First-principles data

crystal, symmetry, case, functional, remark, result
an O vacancy with added H near the interface of HfO2/SiO2 on Si(001) (model 2), -, "1.0 Å into the amorphous SiO2 from interface 1, the upper (001) face of Si against SiO2", TASK, one site in one model; shallow levels aren't counted, energetically favored charge state with E_F at the VBM of silicon 1 e; stable charge state with the Fermi level at the conduction band minimum of Si 0.00 e
Zn4SeS3, "P-43m, #215", "substitutional arsenic impurity at the sulfur site (AsS), an ordered alloy, in the growth that favours it most, with chemical potentials relative to the elements of -0.22 eV for As and -1.75 eV for S", r²SCAN with HSE06 band edges + a polaron self-interaction correction, not checked against measurements, formation energy E_f of the defect with charge 0 for a Fermi level at the top of the valence band 1.09 eV
amorphous Ga-Zn-O with Ga:Zn = 2:1, -, "O atom (bonded to 3 Ga at 1.83 to 1.91 Å), defect-free, quenched sample 7", r²SCAN with semicore states, such values missed their lab check; a learned potential made the glass, oxygen-17 quadrupolar coupling C_Q 5.76 MHz
bare anatase TiO2 (001) slab, -, "etch step *TiCl + HCl(g) → *TiCl-Cl + H (on 1 O) (HCl splitting its H-Cl bond; once the site has reacted with 1 HCl), 1.28 nm² cell", ωB97M-V//r²SCAN+rVV10, "not checked against measurements; a barrierless path may exist; a higher saddle may lie on the way; the saddle covers only a later part of the step; the surface is metastable, as it has a lower form", "intrinsic activation energy (relative to the adsorbed reactant) 0.35 eV; energy of the TS referenced to the separated reactants 0.10 eV; effective activation energy E_a,eff (largest uphill climb from any state to a later one) 0.35 eV"